Simulation summary

When NiRuF6 (R-3, No. 148) is calculated with r2SCAN+U, the energy of formation is -2.1 eV/atom. When Ba5Y8Mn4O21 (I4/m, No. 87) is calculated with r2SCAN+U, the energy of formation is -3.3 eV/atom. When BiAsTe3 (P21/m, No. 11) is calculated with r2SCAN+rVV10, the energy of formation is -0.1 eV/atom. When Rb2NaTiF6 (Immm, No. 71) is calculated with r2SCAN+U, the energy of formation is -3.4 eV/atom. When MgCo2O4 (Fd-3m, No. 227) is calculated with r2SCAN+U, the energy of formation is -1.8 eV/atom. We ran r2SCAN+U on MnRuO4 (I41md, No. 109) and found that its energy of formation is -1.6 eV/atom. When La3MgAlS7 (P63, No. 173) is calculated with DFT (r2SCAN), the energy of formation is -2.2 eV/atom. We ran r2SCAN+U on SrCrSi4O10 (P4/ncc, No. 130) and found that its energy of formation is -3.0 eV/atom. When Ca2ZnTeO6 (R-3, No. 148) is calculated with DFT (r2SCAN), the energy of formation is -2.2 eV/atom. We ran DFT (r2SCAN) on Ba2Mg(BO3)2 (R-3m, No. 166) and found that its energy of formation is -3.0 eV/atom. When La3CuSnS7 (P63, No. 173) is calculated with DFT (r2SCAN), the energy of formation is -1.8 eV/atom. We ran r2SCAN+rVV10 on SiTe2 (P21/c) and found that its energy of formation is -0.1 eV/atom. When Sr2ZnIrO6 (I4/m, No. 87) is calculated with DFT (r2SCAN), the energy of formation is -2.0 eV/atom. When AlV2O4 (I41/amd, No. 141) is calculated with r2SCAN+U, the energy of formation is -2.8 eV/atom. When CeCuS2 (P21/c, No. 14) is calculated with DFT (r2SCAN), the energy of formation is -1.6 eV/atom. We ran DFT (r2SCAN) on LiBeAs (P4/nmm, No. 129) and found that its energy of formation is -0.6 eV/atom.